NiPtTaTe2 (Pnma)
functional: r2SCAN+rVV10
calculated band gap: 0.00 eV

BiCoMn2O6 (Pmc2_1)
functional: r2SCAN+U+rVV10
calculated band gap: 0.00 eV

CuNd2O6Ru (P2_1/c)
functional: HSE06
remark: 4f levels left out
calculated band gap: 1.29 eV

C4CoV4 (I4/mmm)
functional: r2SCAN
calculated band gap: 0.00 eV